Computed values

Q: What does DFT-LDA give for CsRbK₂PdPtTe₄ [#1] (remark: doubtful: it includes the strain energy of another functional's geometry)?
A: The energy of mixing from CsRbK2Pt2Te4 and CsRbK2Pd2Te4 in the C2 structure is 1.435 meV/atom.